## Ba2TiSi2O8(110) (P4bm)/ScAlN2(100) (Pmc21) [wurtzite (11-20)] heterointerface
r²SCAN+rVV10 with HSE06 band edges results
valence band offset (film relative to the substrate): -2.49 eV
conduction band offset (film relative to the substrate): -0.836 eV

## R-3 MgPSe3(0001) on P42/mnm SnO2(101)
r²SCAN+rVV10 with HSE06 band edges results
valence band offset (film relative to the substrate): 1.74 eV
conduction band offset (film relative to the substrate): 1.89 eV

## Ge4As2Te7(0001) (R-3m)/PbS(111) (Fm-3m) heterointerface
r²SCAN+rVV10 with HSE06 band edges results
valence band offset (film relative to the substrate): -0.178 eV

## TmNiSb(100) (F-43m)/FeSi(100) (P213) heterointerface, coincidence cell 2
r²SCAN+rVV10 with HSE06 band edges results
remark: 4f levels left out
valence band offset (film relative to the substrate): 0.637 eV
conduction band offset (film relative to the substrate): -0.436 eV

## LaSb5O12(10-14) (R-3m)/CdS(110) (F-43m) heterointerface
r²SCAN+rVV10 with HSE06 band edges results
valence band offset (film relative to the substrate): -1.38 eV
conduction band offset (film relative to the substrate): 1.22 eV

## Ag3PS4(010) (Pmn21)/ZrO2(101) (P42/nmc) heterointerface
r²SCAN+rVV10 with HSE06 band edges results
valence band offset (film relative to the substrate): 2.31 eV
conduction band offset (film relative to the substrate): -1.08 eV

## Fmmm Rb2P3(011) on P-4m2 InGaSb2(001) [zincblende (100)]
r²SCAN+rVV10 with HSE06 band edges results
valence band offset (film relative to the substrate): -0.481 eV
conduction band offset (film relative to the substrate): 0.763 eV

## P21/c As2S3(010) on Fm-3m PbSe(111)
r²SCAN+rVV10 with HSE06 band edges results
valence band offset (film relative to the substrate): -2.16 eV
conduction band offset (film relative to the substrate): 0.231 eV

## TlI(001) (Cmcm)/Sc2Se3(001) (Fddd) heterointerface
r²SCAN+rVV10 with HSE06 band edges results
valence band offset (film relative to the substrate): -0.590 eV
conduction band offset (film relative to the substrate): 0.411 eV

## Ia-3d Y3Al5O12(110) on Fm-3m CdO(100)
r²SCAN+rVV10 with HSE06 band edges results
valence band offset (film relative to the substrate): -1.06 eV
conduction band offset (film relative to the substrate): 4.31 eV

## PbS(100) (Fm-3m)/BaZnOS(010) (Cmcm) heterointerface
r²SCAN+rVV10 with HSE06 band edges results
valence band offset (film relative to the substrate): 1.26 eV
conduction band offset (film relative to the substrate): -1.68 eV

## RbHoO2(10-14) (R-3m)/Al2O3(11-23) (R-3c) heterointerface
r²SCAN+rVV10 with HSE06 band edges results
remark: 4f levels left out
valence band offset (film relative to the substrate): 0.530 eV
conduction band offset (film relative to the substrate): -2.60 eV

## BaSiO3(001) (P212121)/TiO2(101) (P42/mnm) heterointerface
r²SCAN+rVV10 with HSE06 band edges results
valence band offset (film relative to the substrate): -1.62 eV
conduction band offset (film relative to the substrate): 1.47 eV

## SrHfO3(010) (Pnma)/SrS(100) (Fm-3m) heterointerface
r²SCAN+rVV10 with HSE06 band edges results
valence band offset (film relative to the substrate): -1.92 eV
conduction band offset (film relative to the substrate): 0.409 eV

## TiO2(110) (P42/mnm)/Cs2P3(111) (Fmmm) heterointerface
r²SCAN+rVV10 with HSE06 band edges results
valence band offset (film relative to the substrate): -2.80 eV
conduction band offset (film relative to the substrate): -0.812 eV

## P212121 As2O5(100) on Fd-3m Si(100)
r²SCAN+rVV10 with HSE06 band edges results
valence band offset (film relative to the substrate): -3.24 eV
conduction band offset (film relative to the substrate): -0.563 eV

## Pnma SrHfO3(010) on F-43m GaAs(100), fit 2
r²SCAN+rVV10 with HSE06 band edges results
valence band offset (film relative to the substrate): -2.72 eV
conduction band offset (film relative to the substrate): 1.72 eV

## SrCN2(01-12) (R-3m)/AgInTe2(001) (I-42d) heterointerface
r²SCAN+rVV10 with HSE06 band edges results
valence band offset (film relative to the substrate): -0.0318 eV
conduction band offset (film relative to the substrate): 3.58 eV

## F-43m ScPtSb(100) on I4/mmm Sr2ZnN2(001), fit 2
r²SCAN+rVV10 with HSE06 band edges results
valence band offset (film relative to the substrate): 0.603 eV
conduction band offset (film relative to the substrate): -0.241 eV

## Bi2Al4O9(010) (Pbam)/GaAs(110) (F-43m) heterointerface
r²SCAN+rVV10 with HSE06 band edges results
valence band offset (film relative to the substrate): -2.59 eV
conduction band offset (film relative to the substrate): -0.0333 eV

## F-43m ZnTe(100) on P-4m2 InGaAs2(001) [zincblende (100)], fit 4
r²SCAN+rVV10 with HSE06 band edges results
valence band offset (film relative to the substrate): -0.589 eV
conduction band offset (film relative to the substrate): 0.886 eV

## Bi2MgO6(110) (P42/mnm)/NaCl(110) (Fm-3m) heterointerface
r²SCAN+rVV10 with HSE06 band edges results
valence band offset (film relative to the substrate): 0.123 eV
conduction band offset (film relative to the substrate): -5.49 eV

## AlGa3N4(010) (Cm) [wurtzite (11-20)]/Ga2O3(01-12) (R-3c) heterointerface
r²SCAN+rVV10 with HSE06 band edges results
valence band offset (film relative to the substrate): 1.19 eV
conduction band offset (film relative to the substrate): 0.293 eV

## P-3m1 TiS2(0001) on Ia-3 Lu2O3(110)
r²SCAN+rVV10 with HSE06 band edges results
valence band offset (film relative to the substrate): 0.714 eV
conduction band offset (film relative to the substrate): -4.39 eV

## KPrS2(0001) (R-3m)/MoTe2(0001) (P63/mmc) heterointerface, coincidence cell 2
r²SCAN+rVV10 with HSE06 band edges results
remark: 4f levels left out
valence band offset (film relative to the substrate): 0.660 eV
conduction band offset (film relative to the substrate): 2.53 eV

## SiO2(100) (I-42d)/InP(110) (F-43m) heterointerface
r²SCAN+rVV10 with HSE06 band edges results
valence band offset (film relative to the substrate): -3.90 eV
conduction band offset (film relative to the substrate): 2.55 eV

## GaSb(110) (F-43m)/HfS3(001) (P21/m) heterointerface, coincidence cell 2
r²SCAN+rVV10 with HSE06 band edges results
valence band offset (film relative to the substrate): 1.91 eV
conduction band offset (film relative to the substrate): 0.587 eV

## K2Se(111) (Fm-3m)/MoTe2(0001) (P63/mmc) heterointerface
r²SCAN+rVV10 with HSE06 band edges results
valence band offset (film relative to the substrate): 0.362 eV
conduction band offset (film relative to the substrate): 2.11 eV

## HfO2(111) (Fm-3m)/LaOS(110) (Cmce) heterointerface
r²SCAN+rVV10 with HSE06 band edges results
valence band offset (film relative to the substrate): -3.04 eV
conduction band offset (film relative to the substrate): -0.124 eV

## CdSe(11-20) (P63mc)/Bi4O7(010) (P-1) heterointerface
r²SCAN+rVV10 with HSE06 band edges results
valence band offset (film relative to the substrate): 1.16 eV
conduction band offset (film relative to the substrate): 0.524 eV

## MgTi2O5(001) (Cmcm)/KCl(110) (Fm-3m) heterointerface
r²SCAN+rVV10 with HSE06 band edges results
valence band offset (film relative to the substrate): 0.205 eV
conduction band offset (film relative to the substrate): -1.94 eV

## Bi2O2Se(103) (I4/mmm)/BaTiO3(11-20) (R3m) heterointerface
r²SCAN+rVV10 with HSE06 band edges results
valence band offset (film relative to the substrate): 1.74 eV
conduction band offset (film relative to the substrate): -0.974 eV